Computed values

compound, symmetry, system, method, remark, surface energy [J/m^2]
La9BiP6S2, P2/m, (102) surface, DFT (r2SCAN), -, 0.83
Pb₃Sb₄O₉(112̄0) surface, R3, -, DFT (r2SCAN), -, 0.16
NaLiYScSeS3, R3m, (11-20) surface, DFT (r2SCAN), -, 0.85
Ag2HgSiO4, Fmm2, (311) surface, DFT (r2SCAN), perhaps lowered by a distortion, 0.68
Be₂SiS₄(112) surface, I4̄, -, DFT (r2SCAN), -, 0.67
Tm5Pb2Ge2, Cmce, (401) surface, DFT (r2SCAN), -, 1.17
CaCu₃O₄(211) surface, Pm3̄n, -, DFT (r2SCAN), -, 1.14
manganese aluminum boride MAB phase(151) surface, -, -, DFT-PBEsol, -, 2.75
CaMg(O₂)₂(001) surface, P2₁/c, -, r²SCAN+rVV10, -, 0.89
Be₂PH(102) surface, I4̄2d, -, DFT (r2SCAN), perhaps lowered by a distortion, 0.16
AgGe₂SbTe₄(112̄0) surface, R3m, -, r²SCAN+rVV10, -, 0.49
In₂Al₃BiSb₄(0001) surface, R3m, -, r²SCAN+rVV10, may be polar, 0.80
Zr2OsPtSb2, I-42d, (111) surface, DFT (r2SCAN), may be polar, 1.79
RaPtH₃(112̄) surface, C2/c, -, r²SCAN+rVV10, -, 0.52
Zn2Mo3O8, P63mc, (10-13) surface, DFT (r2SCAN), may be polar, 1.31
Lu₂O₃ (lutetia), R3̄c, (112̄0) surface plane, DFT (r2SCAN), -, 1.58
Ca2ScPt7P3, I-4m2, (114) surface, DFT (r2SCAN), -, 1.33
CaRhIr(101) surface, P4₁22, -, DFT (r2SCAN), -, 1.62
PdO₂ (palladium dioxide), Pnnm, (010) surface plane, r²SCAN+rVV10, -, 1.88
Tm3Mg11, Immm, (001) surface, DFT (r2SCAN), -, 0.97
La3Al4O7, I4/mmm, (001) surface, DFT (r2SCAN), -, 0.58
Y2CS, P63/mmc, (10-13) surface, DFT (r2SCAN), may be polar, 1.47
BeSiAsP, Pmm2, (010) surface, DFT (r2SCAN), -, 1.25
HfO₂ (hafnia), Pa3̄, (111) surface plane, DFT (r2SCAN), -, 1.07
Li₂ZnTe₂(011) surface, Fdd2, -, r²SCAN+rVV10, -, 0.40
MgAlSiP₃(100) surface, C222₁, -, DFT (r2SCAN), -, 1.16
TiFe₂BeSi₂(112̄) surface, C2/m, -, DFT (r2SCAN), -, 1.68
Li₆Mg₂CdSi₃Te₁₂(103) surface, I4̄, -, DFT (r2SCAN), may be polar, 0.38
MgZnBr4, I41cd, (103) surface, DFT (r2SCAN), -, 0.25
Ba2SnSbO6, Fm-3m, (210) surface, r²SCAN+rVV10, -, 0.85
Al₂H₃F₃(010) surface, P1, -, DFT (r2SCAN), -, 0.82
Hf₃Ag(110) surface, Pm3̄m, -, DFT (r2SCAN), -, 1.89